Simulation summary

- amorphous SiO2 with 4.1 OH/nm², reaction O-H* + Ru(tmm)(CO)3 → O-Ru(CO)3(tmm·H)* (Ru(tmm)(CO)3 = tricarbonyl(trimethylenemethane)ruthenium) at a full inhibitor layer of benzotriazole (bound by benzotriazole + OH* → C6H4N3* + H2O; 2.1 per nm²), less one molecule per cell,, 1.45 nm² surface unit cell, gas-phase pressure of 10 Pa: transition-state theory on r²SCAN+rVV10 (remark: not checked against measurements; a lower path may exist; one patch of a glass that a learned potential made; the reference layer relaxed to a lower form; the slab has a lower form; with estimated vibrations) Arrhenius activation energy for reaction from the adsorbed state (250 °C) 1.48 eV, log10(A / s⁻¹) for the reaction from the adsorbed state at 250 °C 13.0, log10[k(250 °C)/s⁻¹] for the adsorbed precursor state reacting -1.3, log10(k_−1/s⁻¹) for the reverse step at 250 °C -0.6, log10(r_fwd / s⁻¹) per site at 250 °C, reverse reaction neglected -8.7